1. β-phase ZrF4(100), ligand transfer F* + AlCl(CH3)2 → CH3* + AlFCl(CH3), which hands CH3 to a top Zr atom (originally bonded to 6 F; already with 1 CH3 in place of as many F), surface unit cell of 1.54 nm²: ωB97M-V//r2SCAN+rVV10 (remark: not checked against measurements; the product has a lower form) reaction energy at infinite separation of both reactants and products 0.90 eV, energy of the desorbed gaseous product relative to its adsorbed state 1.79 eV
2. Cl adsorbed on clean Pd(111), coverage 5.1 nm⁻², reaction Cl(g) → Cl(surface), surface unit cell of 0.79 nm²: rev-vdW-DF2//r2SCAN+rVV10 (remark: r2SCAN+rVV10 missed its lab check; its electronic state is in doubt; r2SCAN+rVV10's magnetism here may be an artefact) average reaction energy from zero to this coverage -3.20 eV
3. 4H-SiC, Be(Si)-Ti(Si), 4H polytype, charge -2, on the Si site with 4 C at 1.89 to 1.90 Å and the Si site with 4 C at 1.88 to 1.89 Å, atom: Be with 4 C at 1.88 to 1.92 Å, part of the defect: r2SCAN ΔSCF (remark: such values missed their lab check, which had only other elements; functionals differ on Be's initial-state shifts) initial-state term of ΔEB(Be 1s) (reference: Be on the Si site, defect charge -2) 0.18 eV, final-state screening term in ΔEB(Be 1s) relative to Be_Si(q = -2) -0.02 eV
4. antipolar orthorhombic (Pbca) Hf0.5Zr0.5O2 with Lu on 6.25% of the cation sites and compensating vacancies on 1.56% of the O sites, clamped to the polar phase's (111) plane at 0% biaxial strain, in its own lowest orientation, one quasi-random Hf15Zr15Lu2O63 cell: HSE06 on r2SCAN+rVV10 geometries (remark: not checked against measurements) calculated band-gap energy (counting any defect levels) 5.1 eV
5. surface-fluorinated bixbyite In2O3(111) (3.4 F_br/nm²), surface In atom (bonded to 5 O, and to O of the adsorbate; 1.5 Å below the adsorbate-free surface's top heavy atom) beside reacted acetylacetone (enol) (split into C5H7O2 (on In) and H (on O)), 0.56 nm⁻² coverage: r2SCAN ΔSCF on r2SCAN+rVV10 geometries (remark: its lab check passed, but had no case like this; its calibration, in a metal, may not carry over; other products may be lower) EB(In 3d5/2) (adsorbate-free surface E_vac = 0, calibrated to one experimental line) 450.40 eV
6. zircon (ZrSiO4), Al(Si)-P(Si), charge-state-specific ground-state geometry: HSEsol (remark: not checked against measurements) lowest principal value of the force dipole tensor at defect charge q = 0 (positive when it dilates the crystal) 3.3 eV, P2 (q = 0), elastic dipole tensor eigenvalue with P1 ≤ P2 ≤ P3 (positive for expansion) 3.3 eV, largest eigenvalue of the defect force-dipole tensor at charge 0 (positive when the defect expands the lattice) 6.1 eV
7. amorphous In-Zn oxide (In:Zn = 1:2), Zn atom (bonded to 4 O; 2.59 Å from the defect) at interstitial H (charge +1; as a hydroxyl; nearest metals Zn at 2.3 Å, Zn at 2.4 Å, Zn at 2.6 Å, Zn at 2.6 Å and Zn at 2.6 Å): DFT-r2SCAN (remark: such values missed their lab check; a learned potential made the glass) ⁶⁷Zn NQCC (C_Q) 24.9 MHz, asymmetry parameter of the nuclear quadrupole interaction 0.35
8. a free-standing (111) film of 5 cation layers cut from polar orthorhombic (Pca21) HfO2, polar axis c, with 2 × (O replaced by 2 F) on each face per 45 Å² cell: r2SCAN+rVV10 (remark: not checked against measurements) (d_1,2 − d_bulk)/d_bulk for cation planes numbered from the +P face 2.4 %, (d_2,3 − d_bulk)/d_bulk for cation planes numbered from the +P face 1.3 %
9. S vacancy with 2 F atoms added near the interface between amorphous Al2O3 and monolayer MoS2, 1.5 Å from interface 1, on the MoS2 monolayer side: HSE06+D3(BJ) (remark: one site in one model; includes a wider rearrangement of the stack; its depth differs with its charge; not checked against measurements) binding energy (positive if bound) relative to 2 separate atoms of interstitial F 1.8 Å into the amorphous Al2O3 (Fermi level at the VBM of monolayer MoS2) 2.37 eV, binding energy (positive if bound) relative to 2 separate atoms of interstitial F 1.8 Å into the amorphous Al2O3 (Fermi level at mid-gap of monolayer MoS2) 1.28 eV
10. Al2SbAs (space group P-4m2), Br on Sb's site, an ordered alloy, in the growth that favours it most, with chemical potentials relative to the elements of -1.66 eV for Br and -0.48 eV for Sb: r2SCAN+rVV10 with HSE06 band edges (remark: not checked against measurements) energy of formation for net charge +2 with the electron chemical potential at the VBM 0.42 eV, energy of formation for net charge +1 with the electron chemical potential at the VBM 1.47 eV, energy of formation for net charge 0 with the electron chemical potential at the VBM 2.05 eV, formation energy ΔEf with the Fermi level at the center of the bandgap 1.76 eV
11. hydroxylated β-Ga2O3(010), with 5.8 terminal OH and 5.8 bridging OH per nm², reaction O-H* + GaI3 → O-GaI2* + HI (first ligand exchange), 1.37 nm² cell: r2SCAN+rVV10 (remark: this method missed its lab check on barriers; a lower path may exist) Ea from the adsorbed state 1.56 eV, ΔE‡ measured from the infinitely separated reactants -0.21 eV, backward barrier from the adsorbed products 0.89 eV, overall reaction barrier, maximum energy rise from any state to a subsequent state, including product desorption 1.56 eV
12. gas-phase abstraction Ir(EtCp)(CO)2 + O → Ir(cyclo[C(CHCH3)CHCHCHCH])(CO)2 + OH: transition-state theory with Eckart tunneling on ωB97M-V//ωB97X-D3(BJ) (remark: not checked against measurements; overstated, as the saddle lies below the reactants) high-pressure-limit log₁₀(reaction efficiency per collision) at 100 °C -0.2, high-pressure-limit log₁₀(reaction efficiency per collision) at 200 °C -0.7, high-pressure-limit log₁₀(reaction efficiency per collision) at 300 °C -1.1, high-pressure-limit log₁₀(reaction efficiency per collision) at 400 °C -1.4
13. cubic HfN (space group Fm-3m), tensile axis ∥ [111], all other σij = 0: DFT-r2SCAN strain energy at 1% tensile strain 1.2 meV/atom, strain energy at 2.5% tensile strain 7.6 meV/atom, strain energy at 5% tensile strain 29.4 meV/atom, strain energy at 7.5% tensile strain 64.6 meV/atom, strain energy at 10% tensile strain 112.9 meV/atom, strain energy at 12.5% tensile strain 174.1 meV/atom
14. the reaction Rh(EtCp)(chd)(g) + 69/4 O2(g) → Rh(s) + 13 CO2(g) + 17/2 H2O(g), chd: 1,3-cyclohexadiene: rev-vdW-DF2 (remark: this method missed its lab check, putting depositions too far uphill) E_elec(products) − E_elec(reactants) -71.60 eV, ΔG at 200 °C with each gas at 1 bar -73.15 eV, ΔG at 300 °C with each gas at 1 bar -73.55 eV, ΔG at 400 °C with each gas at 1 bar -73.97 eV
15. a single Ti adatom on Ti(0001) under 1.5% of biaxial tension: DFT-PBEsol adatom–Ti bond length (shortest) at the most stable site 2.22 Å, vertical distance above the outermost atom of the clean surface, at the minimum-energy site 1.80 Å, adatom local spin magnetic moment, magnitude, by Hirshfeld analysis at the energetically most favourable site 1.19 μ_B
16. SiO2/GaN(1-100) interface, Ga dangling bond (backed by three N) (charge +1; 1.0 Å into the GaN from the interface; nearest its centre are Ga at 0.0 Å, N at 1.9 Å and N at 1.9 Å) in a stack: PBEsol on HSE06 geometries (remark: atoms' shifts narrowly missed their lab check; one small model of the interface) defect-induced Ga 2p BE shift without final-state effects (mean of 4 atoms 3.2 Å from the defect center) 0.54 eV, defect-induced O 1s BE shift without final-state effects (mean of 2 atoms 3.4 Å from the defect center) 0.66 eV, defect-induced N 1s BE shift without final-state effects (mean of 2 atoms 3.4 Å from the defect center) 0.49 eV
17. β-Si3N4(0001) (6.0 NH2/nm², 6.0 NH/nm²), C atom (in C4H12N2Si; bonded to 3 H and N; one of 3 alike) of the adsorbed product of the step N-SiH(NMe2)2* + H → N-SiH(NMe2)(NMeCH2)* + H2 (earlier: SiH(NMe2)3 binds at N-H and loses NMe2 as HNMe2), 0.67 nm⁻² coverage: r2SCAN ΔSCF on r2SCAN+rVV10 geometries (remark: not checked against measurements; the product may have lower forms) C 1s BE shift relative to C coordinated to 3 H and one N in tris(dimethylamino)silane (TDMAS) vapor -1.01 eV, initial-state shift ΔE_init(C 1s) relative to C bonded to 3 H and N in a free SiH(NMe2)3 molecule -0.29 eV, final-state (screening) part of the C 1s shift relative to C bonded to 3 H and N in gaseous SiH(NMe2)3 -0.72 eV
18. amorphous Ga-Zn-O with Ga:Zn = 2:1, O atom (neighbours Ga at 1.82 Å (which has 4 O), Ga at 1.94 Å (4 O), Ga at 1.95 Å (4 O); 1.69 Å from the defect) at an O vacancy (charge +2; the missing O was bonded to 2 Ga and 1 Zn; nearest metals Ga at 1.9 Å, Ga at 2.1 Å, Zn at 2.5 Å, Ga at 3.4 Å and Ga at 3.5 Å), spectral broadening 1 eV, measured ZnO peak used as the energy calibration standard: r2SCAN with half a core hole (remark: such values missed their lab check; a learned potential made the glass) O K-edge absorption onset at a cross section of 0.25 Mb 533.15 eV, O K-edge XAS centroid (528–548 eV) 539.01 eV, X-ray absorption peak energy Ep (O K edge, 1st of 2 peaks) 535.3 eV, O K-edge NEXAFS peak energy (2nd peak out of 2) 540.5 eV
19. MgO, S(O), defect charge +3, electron spin 1/2, point symmetry ~C1: DFT-HSE06 (remark: this charge is never the stable one) sum of Mg atomic spin populations 0.02 electrons, sum of O atomic spin populations 0.59 electrons, sum of S atomic spin populations 0.38 electrons
20. Al(N(CH3)2)3 adsorbed on Al-terminated θ-CuAl2(001) precovered with 6.6 I per nm², 1.83 nm² surface supercell: r2SCAN+rVV10//rev-vdW-DF2 (remark: the same calculation in rev-vdW-DF2 missed its lab check on clean surfaces) surface binding energy of the adsorbate, Eb (negative if bound) -0.81 eV
21. the aqueous cleavage of the Si-H bond of Si(OSiH3)(SiH3)2-H (a cluster model of silicon's native oxide) by water (helped by H3PO4), 3 further explicit waters, etchant at 1 mol/L, associative path: PBE0-D3(BJ)/SMD//B3LYP-D4 (remark: this method missed its lab check; the change with temperature is unreliable) lg(k/s⁻¹) per bond from Eyring theory at 80 °C and c(etchant) = 1 mol/L -2.5, lg(k/s⁻¹) per bond from Eyring theory at 160 °C and c(etchant) = 1 mol/L -1.6
22. rock-salt PbS, Mo(i), each chemical potential set to the energy per atom of the pure element: DFT-HSE06 (remark: a lower state may be missing; a hybrid suits this metal reservoir poorly; not checked against measurements) formation energy ΔEf with the Fermi level at the center of the bandgap 2.44 eV, energetically most favorable charge state, Fermi level halfway between VBM and CBM 3 e, energy of formation for net charge +4 with the electron chemical potential at the VBM 0.91 eV, energy of formation for net charge +3 with the electron chemical potential at the VBM 1.23 eV, energy of formation for net charge +2 with the electron chemical potential at the VBM 1.90 eV, energy of formation for net charge +1 with the electron chemical potential at the VBM 2.63 eV
23. MoO2Br2* → MoO2Br* + Br* over Si-terminated tetragonal MoSi2(112) in the presence of 4.0 N(CH3)2 per nm², 1.24 nm² surface supercell: rev-vdW-DF2 (remark: this method missed its lab check on clean surfaces' barriers; the surface itself rearranges; the saddle has no imaginary mode on a rigid slab) activation energy (Ea) relative to the adsorbed reactant state 0.29 eV
24. gas-phase abstraction from RhH(CO)4 by atomic oxygen to form Rh(CO)4 and OH: r2SCAN-D4//ωB97X-D3(BJ) (remark: the same calculation in ωB97M-V missed its lab check on transition metals' reaction enthalpies) reaction enthalpy ΔHr (298 K) -156.3 kJ mol⁻¹